Simulation summary

We ran DFT-PBEsol on Ti4W (space group C2/m) and found that its density of electronic states g(E) within roughly 0.2 eV on either side of the Fermi level is 1.423 states/eV per atom, its G_Hill is 49.97 GPa, its aggregate Young's modulus Y (VRH) is 133.4 GPa, its Poisson's ratio νH in the Hill approximation is 0.335, its longitudinal sound velocity vl (polycrystalline) is 5.114 km/s and its polycrystalline transverse sound velocity is 2.547 km/s.

We ran AM05 on NbSTe (space group F-43m) (on the lattice of PtSTe) and found that its density of electronic states g(E) within roughly 0.4 eV on either side of the Fermi level is 0.672 states/eV per atom.

We ran DFT (LDA) on GaBiSeO6 (space group P312) and found that its ΔEf is -1.45 eV atom⁻¹.

We ran HSE06+D3 on C5H9Cl4Hg2NO2 (space group P1) (remark: doubtful) and found that its hole conductivity effective mass (directional harmonic mean) is 6.062 m_0.

When Ga3In5S8 (space group P3m1) is calculated with rev-vdW-DF2, the cell volume per atom is 24.8 Å³/atom.

When Zn4HgS2Se3 (space group R3m) is calculated with DFT-HSE06, the a is 4.019 Å, the lattice constant c is 49.35 Å, the ρ is 5.508 g/cm3, the average nearest-neighbour interatomic distance is 2.421 Å, the shortest Zn–neighbor distance in the first coordination shell is 2.341 Å and the longest Zn–neighbour distance in the first coordination sphere is 2.468 Å.

We ran DFT-HSE06 on SnPtS4 (space group P-4m2) (+3% uniaxial strain along [001]) and found that its a is 7.160 Å, its lattice constant c is 10.39 Å, its ρ is 5.511 g/cm3, its average nearest-neighbour interatomic distance is 2.438 Å, its shortest Pt–neighbor distance in the first coordination shell is 2.380 Å and its longest Pt–neighbour distance in the first coordination sphere is 2.387 Å.

When AlRu6Ni (space group P4/mmm) is calculated with DFT-PBEsol, the bulk elastic modulus is 289 GPa.

When CdBi2S4 (space group R-3m) is calculated with MS1 (remark: doubtful: it includes the strain energy of another functional's geometry), the ΔEf is -0.34 eV atom⁻¹.

We ran SevenNet-l3i5 (machine-learned potential) on RhZnF6 (space group R-3) and found that its ΔEf is -1.83 eV atom⁻¹.

We ran MS-PBEl on Ni2PtFe3 (space group P3m1) and found that its density of electronic states g(E) within roughly 0.2 eV on either side of the Fermi level is 0.887 states/eV per atom, its spin polarization near the Fermi level is -64.36 % and its largest on-site spin moment is 2.816 μ_B.

We ran DFT-HSE06 on Zr3GeO8 (space group I-42m) (+1.2% [001]/[110] shear strain) and found that its average nearest-neighbour interatomic distance is 1.938 Å, its shortest Ge–neighbor distance in the first coordination shell is 1.771 Å and its longest Ge–neighbour distance in the first coordination sphere is 1.772 Å.

When HgCd2Mg3Se6 (space group P3m1) (external pressure of 2 GPa) is calculated with TASK, the me* is 0.22 m_0.

When Ge4Sn4S2Te5Se (space group P2/m) is calculated with PET-OMAD-S (machine-learned potential), the ΔEf is -0.22 eV atom⁻¹.

When AuPt4Mn5 (space group P4/mmm) is calculated with DFT-r2SCAN (remark: not the ground state), the C33 is 207.4 GPa, the C44 is 94.26 GPa, the largest on-site spin moment is 4.203 μ_B, the Poisson's ratio νH in the Hill approximation is 0.313, the longitudinal sound velocity vl (polycrystalline) is 4.369 km/s and the polycrystalline transverse sound velocity is 2.281 km/s.

When GaZnAg6 (space group P-6m2) is calculated with DFT-PBEsol, the density of electronic states g(E) within roughly 0.2 eV on either side of the Fermi level is 0.311 states/eV per atom.